Computed values

When CH3C(CH2)O adsorbed on the Ru(10-15) surface is calculated with rev-vdW-DF2, the shortest C-Ru distance (adsorbate C, surface Ru) is 2.19 angstrom, the shortest O-Ru distance (adsorbate O, surface Ru) is 1.97 angstrom, the longest carbon-hydrogen bond length in the adsorbate is 1.10 angstrom, the longest C–C bond in the adsorbed species is 1.50 angstrom and the C-O bond length of the adsorbed species is 1.34 angstrom.